DFT results

monoclinic TlAu(IO3)4 (#5) by r²SCAN -> field gradient Vzz (Au) 13.8 ×10²¹ V/m², field gradient's asymmetry (Au) 0.20, quadrupole coupling size (Au) 183 MHz, highest NQR line (Au) 92.0 MHz
V5Ru6Ir (Immm) by r²SCAN -> field gradient Vzz (Ir) -2.27 ×10²¹ V/m², field gradient's asymmetry (Ir) 0.13, quadrupole coupling size (Ir) 44.9 MHz, highest NQR line (Ir) 22.5 MHz